Computed values

We ran r2SCAN on GaAl6BN8 (space group F-43m) (at 3 GPa) (remark: without LO-TO splitting) and found that its highest Γ-point phonon frequency is 808 1/cm.
We ran PET-MAD-S 1.6 (machine-learned potential) on hexagonal cesium dichlorobromide (space group P63/mmc) (remark: doubtful: it relaxed to a cell whose proportions differ from the given one's by over 8%; without LO-TO splitting) and found that its highest Γ-point phonon frequency is 277 1/cm.
We ran HISS on cubic ThBaF6 (space group Fm-3m) (remark: without LO-TO splitting) and found that its highest Γ-point phonon frequency is 556 1/cm.
We ran r2SCAN on rhombohedral CrMo2VO6 (space group R3) (at 4 GPa) (remark: without LO-TO splitting) and found that its highest Γ-point phonon frequency is 695 1/cm.
When rhombohedral PtPb3S7Te (space group R3m) (on the lattice of Sn3PtS7Te) is calculated with r2SCAN (remark: doubtful: differences from other cells or methods may come from unequal k-meshes, smearings or other settings; without LO-TO splitting), the highest Γ-point phonon frequency is 319 1/cm.
When monoclinic SnSi4GeC4 (space group Cm) is calculated with PBEsol (remark: without LO-TO splitting), the highest Γ-point phonon frequency is 828 1/cm.
We ran PET-OMAD-S (machine-learned potential) on orthorhombic AlIn3P2 (space group Ibam) (on the lattice of Na3AlP2) (remark: without LO-TO splitting) and found that its highest Γ-point phonon frequency is 392 1/cm.
We ran PET-MAD-S 1.6 (machine-learned potential) on orthorhombic AlGaSb2 (space group Pmm2) (remark: without LO-TO splitting) and found that its highest Γ-point phonon frequency is 323 1/cm.
When tetragonal In2Hf (space group P4/mmm) is calculated with HSE06 (remark: without LO-TO splitting), the highest Γ-point phonon frequency is 154 1/cm.
We ran PBEsol on Co2PdPt5 (space group I4/mmm) (+1.2% uniaxial strain along [001]) (remark: without LO-TO splitting) and found that its highest Γ-point phonon frequency is 241 1/cm.
We ran PET-OMat-S (machine-learned potential) on rhombohedral Ga2In2N3Sb (space group R3m) (at 16 GPa) (remark: without LO-TO splitting) and found that its highest Γ-point phonon frequency is 651 1/cm.
We ran r2SCAN on cubic Zn3MgTe4 (space group P-43m) (-3% biaxial strain in the (110) plane) (remark: without LO-TO splitting) and found that its highest Γ-point phonon frequency is 282 1/cm.
When tetragonal SnAg2MgTe4 (space group P-42m) is calculated with SevenNet-l3i5 (machine-learned potential) (remark: without LO-TO splitting), the highest Γ-point phonon frequency is 225 1/cm.
When rhombohedral Sr2STe (space group R-3m) is calculated with r2SCAN (remark: without LO-TO splitting), the highest Γ-point phonon frequency is 191 1/cm.
When monoclinic KHBr2 (space group C2/c) (on the lattice of KHI2) is calculated with r2SCAN (remark: without LO-TO splitting), the highest Γ-point phonon frequency is 981 1/cm.
We ran PBEsol on monoclinic CuYSe2 (space group P2/m) (remark: without LO-TO splitting) and found that its highest Γ-point phonon frequency is 215 1/cm.
We ran PBEsol on monoclinic GaNaAs (space group C2/m) (+1.12% shear strain between [001] and [010]) (remark: without LO-TO splitting) and found that its highest Γ-point phonon frequency is 261 1/cm.
When trigonal HgSnS2 (space group P3m1) (+1.5% uniaxial strain along [11-20], other dimensions held) is calculated with r2SCAN (remark: doubtful: it relaxed to a cell whose proportions differ from the given one's by over 8%; without LO-TO splitting), the highest Γ-point phonon frequency is 344 1/cm.
When SrPbF6 (space group R-3) is calculated with r2SCAN (remark: without LO-TO splitting), the highest Γ-point phonon frequency is 550 1/cm.
When monoclinic Be2Sn2P3Bi (space group C2) is calculated with PBEsol (remark: without LO-TO splitting), the highest Γ-point phonon frequency is 576 1/cm.
We ran PBEsol on InGaAlP3 (space group P3m1) (+1.5% biaxial strain in the (0001) plane) (remark: without LO-TO splitting) and found that its highest Γ-point phonon frequency is 430 1/cm.
When monoclinic SnGeSi6 (space group Pm) is calculated with GFN1-xTB (tight binding) (remark: without LO-TO splitting), the highest Γ-point phonon frequency is 470 1/cm.
We ran PBEsol on Li2BeGeSe4 (space group I-4) (remark: without LO-TO splitting) and found that its highest Γ-point phonon frequency is 494 1/cm.
When trigonal In2MoZr3C2 (space group P3m1) is calculated with PET-MAD-S 1.6 (machine-learned potential) (remark: without LO-TO splitting), the highest Γ-point phonon frequency is 578 1/cm.